Simulation summary

## NaPS2 (space group C2/c)
AM05 results
electron effective mass m*: 0.45 m_e

## AlTi2N MAX phase
r²SCAN results
mean atomic volume: 13.1 A^3/atom

## Cd2SSe (space group I41/amd), at a pressure of 2 GPa
GGA-PBEsol results
remark: without LO-TO splitting
top zone-centre optical mode: 251 1/cm

## RuNiCaGe2 (space group I-4m2)
DFT-LDA results
mean density of states in a window of roughly ±0.4 eV centred on E_F: 0.436 states/eV per atom

## RhAuMg2 (space group Fm-3m)
GGA-PBEsol results
E_f: -0.51 eV atom⁻¹

## Ga2TeS4 (space group C2/m)
HSE06+D3(BJ) results
electron effective mass m*: 0.37 m_e

## Mg2CaN2 (space group P-3m1)
r²SCAN results
mean atomic volume: 13.1 A^3/atom

## Si3C (space group Imm2), (001) in-plane biaxial strain of -3%
CHGNet 0.3.0 (machine-learned potential) results
lowest zone-centre optic mode frequency (negative when imaginary): 91.06 1/cm

## Br4ICl3 (space group Imm2)
rVV10 results
bulk modulus B_0: 15 GPa

## SnCdLi2S3Se (space group Cm)
r2SCAN+D3(BJ) results
calculated min. direct gap: 2.127 eV

## Ni2Nb (space group Cmcm), (001) in-plane biaxial strain of -0.8%
HSE results
remark: doubtful
mean density of states in a window of roughly ±0.2 eV centred on E_F: 0.344 states/eV per atom
energy difference ΔE with respect to the unstrained lattice: 2.511 meV atom⁻¹
mean in-plane stress σ_∥ (positive = tensile): -3.814 GPa

## Zr2Sn2PtS10 (space group P-3m1), at 0.5 GPa
r2SCAN+D3(BJ) results
a-axis length: 3.630 angstrom
length of lattice vector c: 28.38 angstrom
D_calc: 4.797 g cm⁻³
mean nearest-neighbour distance: 2.526 angstrom
shortest center-to-vertex distance in the Sn coordination polyhedron: 2.559 angstrom
first-shell Sn bond distance (max.): 2.560 angstrom